Q: What does DFT (r2SCAN) give for the vanadium nitride V₈N in P4₂/mnm?
A: The L* value is 78, the color coordinate a* is 2, the b* is 0.00 and the C* (CIELAB color) is 2.

Q: What does DFT (r2SCAN) give for Ag₂RhIn intermetallic in P4/mmm?
A: The L* value is 75, the color coordinate a* is 1, the b* is 0.00 and the C* (CIELAB color) is 1.

Task: estimate the DFT (r2SCAN) result for the scandium nickel copper silicide Sc₂Ni₃CuSi₄ in P4̄m2.
Answer: L* value 73, color coordinate a* -1, b* -2 and C* (CIELAB color) 3

Task: estimate the DFT (r2SCAN) result for YPtZn in P-62m.
Answer: L* value 76, color coordinate a* 3, b* 5 and C* (CIELAB color) 6

Q: What does DFT (r2SCAN) give for Cu₃Ag intermetallic in C2/c?
A: The L* value is 86, the color coordinate a* is 2, the b* is 10 and the C* (CIELAB color) is 10.

Q: What does DFT (r2SCAN) give for TaNbMn₂ intermetallic in P4/mmm?
A: The L* value is 83, the color coordinate a* is -1, the b* is 0.00 and the C* (CIELAB color) is 1.

Task: estimate the DFT (r2SCAN) result for Zr₂Pt₉In intermetallic in P4/mmm.
Answer: L* value 82, color coordinate a* 0.00, b* 0.00 and C* (CIELAB color) 0.00

Task: estimate the DFT (r2SCAN) result for BaCa₂Mg intermetallic in I4/mmm.
Answer: L* value 76, color coordinate a* 14, b* -1 and C* (CIELAB color) 14

Task: estimate the DFT (r2SCAN) result for Al₂Cu₂Pd₂HfMg in P4̄m2.
Answer: L* value 78, color coordinate a* 0.00, b* 10 and C* (CIELAB color) 10

Task: estimate the DFT (r2SCAN) result for Y₄RhAu₃ intermetallic in P4/mmm.
Answer: L* value 69, color coordinate a* 11, b* 11 and C* (CIELAB color) 16

Q: What does DFT (r2SCAN) give for Sc₄CTe₂Se in P2/m?
A: The L* value is 63, the color coordinate a* is -1, the b* is -2 and the C* (CIELAB color) is 2.

Q: What does DFT (r2SCAN) give for Sr2Pd4In3Ge in P-4m2?
A: The L* value is 87, the color coordinate a* is -2, the b* is 16 and the C* (CIELAB color) is 16.